First-principles data

[r2SCAN] Y6RhP2S3 (C2/m): bare plasma frequency ω_pl = 2.39 eV, rms Fermi velocity ⟨v_F²⟩^(1/2) = 3.37 ×10⁵ m/s, bulk resistivity × electron mean free path = 32.9 ×10⁻¹⁶ Ω m², lowest plasma frequency ω_p = 1.79 eV, maximum plasma energy ħω_p = 2.84 eV, ρ_0λ along the best axis = 24.4 ×10⁻¹⁶ Ω m²
[r2SCAN] Yb2Ni3B6 (Cmmm): bare plasma frequency ω_pl = 1.88 eV, rms Fermi velocity ⟨v_F²⟩^(1/2) = 1.14 ×10⁵ m/s, bulk resistivity × electron mean free path = 21.8 ×10⁻¹⁶ Ω m², lowest plasma frequency ω_p = 1.43 eV, maximum plasma energy ħω_p = 2.27 eV, ρ_0λ along the best axis = 18.1 ×10⁻¹⁶ Ω m²
[r2SCAN] Mg14ZnGa (No. 187): bare plasma frequency ω_pl = 5.62 eV, rms Fermi velocity ⟨v_F²⟩^(1/2) = 8.60 ×10⁵ m/s, bulk resistivity × electron mean free path = 14.1 ×10⁻¹⁶ Ω m², lowest plasma frequency ω_p = 5.49 eV, maximum plasma energy ħω_p = 5.88 eV, ρ_0λ along the best axis = 13.1 ×10⁻¹⁶ Ω m²
[r2SCAN] TiPd5Al (No. 123): bare plasma frequency ω_pl = 3.82 eV, rms Fermi velocity ⟨v_F²⟩^(1/2) = 6.53 ×10⁵ m/s, bulk resistivity × electron mean free path = 23.0 ×10⁻¹⁶ Ω m², lowest plasma frequency ω_p = 3.18 eV, maximum plasma energy ħω_p = 4.10 eV, ρ_0λ along the best axis = 20.1 ×10⁻¹⁶ Ω m²
[r2SCAN] NiPt2Zn8 (No. 71): bare plasma frequency ω_pl = 5.80 eV, rms Fermi velocity ⟨v_F²⟩^(1/2) = 8.36 ×10⁵ m/s, bulk resistivity × electron mean free path = 12.9 ×10⁻¹⁶ Ω m², lowest plasma frequency ω_p = 4.60 eV, maximum plasma energy ħω_p = 6.57 eV, ρ_0λ along the best axis = 10.4 ×10⁻¹⁶ Ω m²
[r2SCAN] CaPt2AlSi (I-4m2): bare plasma frequency ω_pl = 5.92 eV, rms Fermi velocity ⟨v_F²⟩^(1/2) = 7.64 ×10⁵ m/s, bulk resistivity × electron mean free path = 11.0 ×10⁻¹⁶ Ω m², lowest plasma frequency ω_p = 4.16 eV, maximum plasma energy ħω_p = 6.63 eV, ρ_0λ along the best axis = 8.82 ×10⁻¹⁶ Ω m²
[r2SCAN] LuIn3 (No. 221): bare plasma frequency ω_pl = 6.74 eV, rms Fermi velocity ⟨v_F²⟩^(1/2) = 9.40 ×10⁵ m/s, bulk resistivity × electron mean free path = 11.0 ×10⁻¹⁶ Ω m²
[r2SCAN] Y3Ni2Sn2 (No. 71): bare plasma frequency ω_pl = 2.16 eV, rms Fermi velocity ⟨v_F²⟩^(1/2) = 3.13 ×10⁵ m/s, bulk resistivity × electron mean free path = 35.7 ×10⁻¹⁶ Ω m², lowest plasma frequency ω_p = 1.52 eV, maximum plasma energy ħω_p = 2.75 eV, ρ_0λ along the best axis = 21.9 ×10⁻¹⁶ Ω m²